Task: estimate the r2SCAN+rVV10 result for Zn/Ti co-doped rocksalt GaN with 4.17% Zn and 4.17% Ti on the cation sites (σ = 0, single SQS configuration, Ga44Zn2Ti2N48).
Answer: effective coordination number (ECN) of N 6.0 and average bond distance of N to its bonded neighbors 2.107 angstrom

Task: estimate the r2SCAN+rVV10 result for w-Al0.75Sc0.25N with 6.25% Si and 2.08% compensating vacancies on the cation sublattice ((0001) growth plane, -3% biaxial strain, disorder represented by a single quasi-random Al32Sc12Si3N48 supercell).
Answer: effective coordination number (ECN) of N 3.6 and average bond distance of N to its bonded neighbors 1.888 angstrom

Task: estimate the r2SCAN+rVV10 result for wurtzite GaN with Mg on 16.7% of the cation sites and Ti on 16.7% of the cation sites ((0001) film at 0% biaxial strain, one quasi-random Ga32Mg8Ti8N48 cell).
Answer: effective coordination number (ECN) of N 3.9 and average bond distance of N to its bonded neighbors 1.957 angstrom

Q: What does r2SCAN+rVV10 give for wurtzite Al0.83Sc0.17N with Ga on 8.33% of the cation sites (stress-free, one quasi-random Al36Sc8Ga4N48 cell)?
A: The effective coordination number (ECN) of N is 3.9 and the average bond distance of N to its bonded neighbors is 1.920 angstrom.

Q: What does r2SCAN+rVV10 give for wurtzite AlN with Be on 8.33% of the cation sites and Hf on 8.33% of the cation sites (stress-free, one quasi-random Al40Be4Hf4N48 cell)?
A: The effective coordination number (ECN) of N is 3.9 and the average bond distance of N to its bonded neighbors is 1.897 angstrom.

Task: estimate the r2SCAN+rVV10 result for Ca-Hf codoped zincblende AlN with 16.7% and 16.7% of the cations replaced, respectively (σ = 0, single SQS configuration, Al32Ca8Hf8N48).
Answer: effective coordination number (ECN) of N 3.5 and average bond distance of N to its bonded neighbors 1.947 angstrom

Task: estimate the r2SCAN+rVV10 result for rock salt AlN with Ca on 4.17% of the cation sites and Ti on 4.17% of the cation sites (stress-free, one quasi-random Al44Ca2Ti2N48 cell).
Answer: effective coordination number (ECN) of N 5.9 and average bond distance of N to its bonded neighbors 2.035 angstrom

Task: estimate the r2SCAN+rVV10 result for Lu-doped layered hexagonal Al0.67Sc0.33N (4.17% of cation sites, layers held flat) (σ = 0, single SQS configuration, Al30Sc16Lu2N48).
Answer: effective coordination number (ECN) of N 4.5 and average bond distance of N to its bonded neighbors 2.025 angstrom